First-principles data

Q: What does HSE give for a (101) film of Ti3RuZn2 (about 9 Å thick ({310} on the underlying cubic axes), with Hf for the outermost Ti)?
A: The magnetic moment per atom is 0.16 μB/atom.

Q: What does LDA give for the (100) surface of tetragonal Y₅SiSe₄ (space group I4/m) (13.6 Å thick film)?
A: The work function φ is 2.70 eV.

Q: What does r²SCAN give for monoclinic SbTeSe (space group C2/m)?
A: The calculated lowest direct band-gap energy E_dir is 0.524 eV.

Q: What does GGA-PBEsol give for the (110) surface of monoclinic RbTlO (space group C2/m) (10.6 Å thick film)?
A: The conduction band minimum below the vacuum level is 1.53 eV.

Task: estimate the r²SCAN result for the (001) surface of monoclinic VMo₂ (space group C2/m) (4.4 Å thick film).
Answer: surface energy σ 3.00 J m⁻²

Task: estimate the HSE result for P-site Te (TeP) in orthorhombic B₂NP (space group Pmc2₁) (substituted fraction x = 1/16) (remark: doubtful: it includes the strain energy of another functional's geometry).
Answer: ΔE_sub 6.16 eV

Task: estimate the WC result for tetragonal Hf₄TiN₄ (space group I4/m) (remark: doubtful: it includes the strain energy of another functional's geometry).
Answer: formation energy per atom -1.94 eV/atom

Q: What does r²SCAN give for monoclinic Rb₃As₂ (space group C2/c)?
A: The minimum atomic pair distance r_min is 2.404 angstrom.

Q: What does GGA-PBEsol give for Al-site Sn (SnAl) in tetragonal W₅MoAl₂ (space group P4̄m2) (substituted fraction x = 1/8)?
A: The DOS within ~0.4 eV of EF is 0.418 states/eV per atom.

Q: What does sX-LDA give for the (112̄0) surface of rhombohedral Cd₄ZnS₄Se (space group R3m) (8.2 Å thick film)?
A: The ionization potential is 6.65 eV.

Q: What does r2SCAN+rVV10 give for a neutral B interstitial in YNiGe (space group Pnma) (24-atom cell, from the pure elements)?
A: The defect formation energy is 1.12 eV.

Task: estimate the HSE result for the (111) surface of cubic CmO₂ (space group Fm3̄m) (9.3 Å thick film) (remark: doubtful).
Answer: work function φ 6.10 eV

Q: What does PET-MAD-S 1.6 (machine-learned potential) give for monoclinic MgCdHf₂Pt₃ (space group Pm)?
A: The G_VRH is 42.44 GPa, the polycrystalline Young's modulus (Hill) is 114.9 GPa, the highest Γ-point phonon frequency of the simulation cell is 316.6 cm⁻¹, the energy relative to the composition-weighted average of Mg₂Hf₂Pt₃ and Cd₂Hf₂Pt₃ in their R3m forms is -7.327 meV per atom, the Poisson's ratio from the Hill-averaged bulk and shear moduli is 0.353 and the longitudinal wave velocity of the polycrystalline aggregate is 3.705 km s⁻¹.

Task: estimate the GGA-PBEsol result for tetragonal YbRu₂Ge₂ (space group I4/mmm).
Answer: average volume per atom 17.4 Å³ per atom

Q: What does LDA give for the (010) surface of monoclinic SbAlTe₃ (space group P2₁/m) (6.1 Å thick film) (remark: doubtful: it includes the strain energy of another functional's geometry)?
A: The surface energy σ is 0.35 J m⁻².

Task: estimate the GGA-PBEsol result for tetragonal Al₂SnTe (space group I4̄2d).
Answer: average volume per atom 30.0 Å³ per atom